Computed values

| crystal | system | functional | remark | quadrupole coupling C_Q of ¹⁷O [MHz] |
|---|---|---|---|---|
| a-In-Zn-O (cation ratio In:Zn = 2:1) | O atom (bonded to 4 In; 3.52 Å from the defect) at interstitial H (charge -1; as a hydroxyl; nearest metals In at 2.3 Å, Zn at 2.3 Å, In at 2.4 Å, In at 2.5 Å and In at 2.9 Å) | LAK on r2SCAN geometries | such values missed their lab check; a learned potential made the glass; it may ionize in a larger cell; metals trap two of the electrons, and in HSE06 such forms are almost never as stable as charge +1; includes a lasting rearrangement of the glass | -3.04 |